Crystal & Case & Functional & Remark & ΔE$_{ads}$, reactive, from the gas phase (exothermic < 0) [eV] \\
\hline
Si$_{2}$H$_{6}$ adsorbate on a clean bixbyite Y$_{2}$O$_{3}$(111) slab & coverage 0.52 per nm², reacted: split into SiH3 (on Y) and SiH3 (on O), 1 Si-Si bond opened & ωB97M-V//r2SCAN+rVV10 & not checked against measurements; other products may be lower & -2.50 \\
HCOOH adsorbed on bare β-Si3N4(0001) & coverage 0.67 per nm², reacted: split into OH (on Si) and CHO (on N and Si), 1 C-O bond opened & HSE06-D3//r2SCAN+rVV10 & not checked against measurements; the surface is metastable, as it has a lower form; other products may be lower & -5.99 \\
N$_{2}$O on unpassivated GaAs(110) & coverage 0.74 per nm², reacted: split into N2 (unbound) and O (on Ga), 1 N-O bond opened & r2SCAN+rVV10 & this method missed its lab check; other products may be lower & -2.31 \\
SiH2(NEt2)2 adsorbed on bare Ti(0001) & coverage 0.64 per nm², reacted: split into SiC8H20N2 (on Ti) and 2 × H (on Ti), 1 Si-H and 1 C-H bonds opened & vdW-DF2 & the same calculation in r2SCAN+rVV10 missed its lab check & -3.21 \\
hexafluoroacetylacetone (enol) adsorbed on Ge(100)-(2×1), with one OH and one H on each dimer, and every OH on the same side of the row & coverage 0.78 per nm², reacted: C5H3O3F6 (with OH from the surface, on Ge) & ωB97M-V//r2SCAN+rVV10 & not checked against measurements; other products may be lower & -1.08 \\
XeF$_{2}$ adsorbate on a clean bixbyite In$_{2}$O$_{3}$(111) slab & coverage 0.56 per nm², reacted: split into XeF (on O) and F (on In), 1 Xe-F bond opened & HSE06-D3//r2SCAN+rVV10 & not checked against measurements; other products may be lower & -2.03 \\
MoCl5 adsorbed on hydroxylated monoclinic HfO2(001), with 7.6 bridging OH per nm² & coverage 0.95 per nm², reacted: split into MoCl4 (on Hf and O) and Cl (on Hf), 1 Mo-Cl bond opened & r2SCAN+rVV10 & not checked against measurements; other products may be lower & -2.41 \\
MoCl5 adsorbed on amorphous Al2O3 with 7.2 F per nm² & coverage 0.90 per nm², reacted: split into MoCl4 (on Al and O) and Cl (on Al), 1 Mo-Cl bond opened & ωB97M-V//r2SCAN+rVV10 & not checked against measurements; one small patch, and a learned potential made the glass; the surface is metastable, as it has a lower form; other products may be lower & -1.92 \\
OH adsorbed on an α-cristobalite SiO$_{2}$(101) slab carrying 4.9 Si-H per nm² & coverage 0.61 per nm², reacted: its O on 1 Si, H came loose from the slab, and in the surface 1 Si-H bond opened & HSE06-D3//r2SCAN+rVV10 & not checked against measurements; other products may be lower & -1.73 \\